Calculated properties

Crystal; System; Method; Remark; Result
2×1-reconstructed Si(100) slab with both atoms of every dimer singly F-terminated; "surface Si atom (bonded to F and 2 Si, and to Cl of the adsorbate; 1.5 Å below the adsorbate-free surface's top heavy atom; one of 2 alike) beside reacted Cl2 (split into 2 × Cl (on Si)), surface coverage 0.85 nm⁻²"; r2SCAN on r2SCAN+rVV10 geometries; other products may be lower; "ground-state QTAIM charge of Si 1.28 e; Bader charge on Si in the core-hole state, including the charge of the hole 0.61 e; peak-to-peak variation of the initial-state silicon 2p3/2 shift among like atoms 0.12 eV"
dried amorphous SiO2, with strained, exposed Si and 1.4 free OH per nm²; "surface Si atom (bonded to H and 3 O; 1.4 Å below the adsorbate-free surface's top heavy atom) beside reacted SiH2I2 (split into HI2Si (on O) and H (on Si)), coverage 0.69 per nm²"; r2SCAN on r2SCAN+rVV10 geometries; "one small patch, and a learned potential made the glass; the surface is metastable, as it has a lower form; other products may be lower"; "ground-state QTAIM charge of Si 3.10 e; Bader charge on Si in the core-hole state, including the charge of the hole 3.06 e"